DFT results

* Mg2YAsO6 in R3, R3 order with 54% unlike pairs: r2SCAN meta-GGA relative energy taking the R3 atomic ordering with 100% unlike-species pairs as zero -36.57 meV per atom
* FeRuMg$_{2}$O$_{6}$ in No. 146, R3 chemical order, 77% hetero-pairs: HSE06 hybrid DFT (remark: doubtful: it includes the strain energy of another functional's geometry) relative energy taking the R3 atomic ordering with 100% unlike-species pairs as zero -153.0 meV per atom